Calculated properties

compound & theory & remark & ΔH of reaction at 298 K [kJ mol⁻¹] \\
\hline
gas-phase silylation reaction ZrF$_4$ + Si$_2$Cl$_6$ → Zr(SiCl$_3$)F$_3$ + SiCl$_3$F & PW6B95-D3(BJ)//ωB97X-D3(BJ) & not checked against measurements; an atom bridges the metal and another atom in the product & 69.4 \\